Q: What does r²SCAN give for matlockite-type calcium chloride fluoride?
A: The distance to the next valence band is 0.00 eV.

Q: What does r²SCAN give for Ba2Re6S11 [R-3c, no. 167]?
A: The distance to the next valence band is 0.00 eV.

Q: What does r²SCAN give for Pd2ZrO6 [P-31m, no. 162]?
A: The distance to the next valence band is 0.02 eV.

Q: What does r²SCAN give for Rb3NbF8 [P6_3mc, no. 186]?
A: The distance to the next valence band is 0.28 eV.

Q: What does r²SCAN give for Cs2TiO(P2O7) [P2_12_12_1, no. 19]?
A: The distance to the next valence band is 0.00 eV.

Q: What does r²SCAN give for YGeF7 [P2_1, no. 4]?
A: The distance to the next valence band is 0.00 eV.

Task: estimate the r²SCAN result for CaAgScF6 [P4_2nm, no. 102].
Answer: distance to the next valence band 0.00 eV

Task: estimate the r²SCAN result for strontium thioaluminate [Fddd, no. 70].
Answer: distance to the next valence band 0.00 eV

Task: estimate the r²SCAN result for CsRbBi2O4 [C2].
Answer: distance to the next valence band 0.59 eV

Task: estimate the r²SCAN result for PbY2O5 [Pbam, no. 55].
Answer: distance to the next valence band 0.00 eV

Q: What does r²SCAN give for CuScOSe [P4/nmm, no. 129]?
A: The distance to the next valence band is 0.00 eV.

Q: What does r²SCAN+rVV10 give for K2Pb2Te2S [C2/m, no. 12]?
A: The distance to the next valence band is 0.98 eV.

Q: What does r²SCAN+rVV10 give for Fr2AgCl7 [I4/mmm]?
A: The distance to the next valence band is 0.00 eV.

Q: What does r²SCAN give for CaScF5 [Immm]?
A: The distance to the next valence band is 0.08 eV.

Q: What does r²SCAN give for Ba2PdPoO6 [Fm-3m]?
A: The distance to the next valence band is 1.17 eV.

Task: estimate the r²SCAN result for ZnHfN2 [I-42d, no. 122].
Answer: distance to the next valence band 0.16 eV

Q: What does r²SCAN+rVV10 give for Tl2YInCl6 [R3]?
A: The distance to the next valence band is 1.10 eV.

Q: What does r²SCAN+rVV10 give for C8H7N3O3 [Cc]?
A: The distance to the next valence band is 0.09 eV.

Task: estimate the r²SCAN+rVV10 result for Ge2OF4 [Cc, no. 9].
Answer: distance to the next valence band 0.16 eV

Task: estimate the r²SCAN+rVV10 result for Rb5KBi2 [P-6m2].
Answer: distance to the next valence band 0.06 eV

Task: estimate the r²SCAN result for LiAgIn2S4 [I-42m].
Answer: distance to the next valence band 0.00 eV

Q: What does r²SCAN+rVV10 give for CsK2Na3Br6 [C2/m, no. 12]?
A: The distance to the next valence band is 0.00 eV.

Q: What does r²SCAN+rVV10 give for C8H6BCl2N [P-1, no. 2]?
A: The distance to the next valence band is 0.03 eV.

Q: What does r²SCAN give for scandium metaphosphate [Cc, no. 9]?
A: The distance to the next valence band is 0.00 eV.